DFT results

| crystal | space group | case | theory | result |
|---|---|---|---|---|
| TaZrSiGe | Pmn21, No. 31 | in the TiTaSiGe lattice | DFT-PBE | mean distance to the nearest neighbour 2.593 Å; mean distance from the Zr site to its 11 nearest neighbours 2.865 Å |
| Mo3NbSe8 | Pmm2, No. 25 | +3% [001] uniaxial strain, lateral dimensions fixed | r2SCAN+D3(BJ) | mean distance to the nearest neighbour 2.545 Å; shortest distance from Nb to its first shell of neighbours 2.567 Å; longest distance from Nb to its first shell of neighbours 2.603 Å |
| α′-FeCo | - | (001) biaxial strain, ε∥ = +2%, ε⊥ = 0 | DFT-PBE | mean distance to the nearest neighbour 2.494 Å; shortest distance from Fe to its first shell of neighbours 2.494 Å; longest distance from Fe to its first shell of neighbours 2.494 Å |
| ordered Cd0.5Hg0.5Br2 | P-4m2, No. 115 | (001) biaxial strain, ε∥ = +1.5%, ε⊥ = 0 | PBE+D3(BJ) | mean distance to the nearest neighbour 2.658 Å; shortest distance from Cd to its first shell of neighbours 2.642 Å; longest distance from Cd to its first shell of neighbours 2.642 Å |
| RhCu2Al2 | R3m | on the lattice of NiCu2Al2 | DFT-PBEsol | mean distance to the nearest neighbour 2.507 Å; mean distance from the Rh site to its 12 nearest neighbours 2.619 Å |
| CuBiSeO | P4/nmm, No. 129 | +1.6% [100] uniaxial strain, lateral dimensions fixed | DFT-PBE | mean distance to the nearest neighbour 2.438 Å; shortest distance from Se to its first shell of neighbours 2.527 Å; longest distance from Se to its first shell of neighbours 2.539 Å |
| SbNb2AsO10 | Pm, No. 6 | (001) biaxial strain, ε∥ = +3.6%, ε⊥ = 0 | DFT-r2SCAN | mean distance to the nearest neighbour 1.890 Å; shortest distance from As to its first shell of neighbours 1.729 Å; longest distance from As to its first shell of neighbours 2.266 Å |
| Sn4SSeTe6 | Pm, No. 6 | in the Mo4SSeTe6 lattice | rev-vdW-DF2 | mean distance to the nearest neighbour 2.832 Å; mean distance from the Sn site to its 6 nearest neighbours 3.003 Å |
| Ba8NBi4F | C2/m, No. 12 | +1% [001] uniaxial strain, lateral dimensions fixed | DFT (LDA) | mean distance to the nearest neighbour 2.993 Å; shortest distance from Bi to its first shell of neighbours 3.394 Å; longest distance from Bi to its first shell of neighbours 3.870 Å |
| SnGe | Pmma | +1.5% shear strain between [100] and [010] | DFT-PBE | mean distance to the nearest neighbour 2.636 Å; shortest distance from Sn to its first shell of neighbours 2.692 Å; longest distance from Sn to its first shell of neighbours 2.825 Å |
| Al4GaInN6 | Cm, No. 8 | -2.25% [100] uniaxial strain, lateral dimensions fixed | DFT-PBEsol | mean distance to the nearest neighbour 1.897 Å; shortest distance from Al to its first shell of neighbours 1.845 Å; longest distance from Al to its first shell of neighbours 1.945 Å |
| GaCr4S8 | F-43m, No. 216 | in the V4GaS8 lattice | DFT-PBE | mean distance to the nearest neighbour 2.304 Å; mean distance from the Cr site to its 6 nearest neighbours 2.371 Å |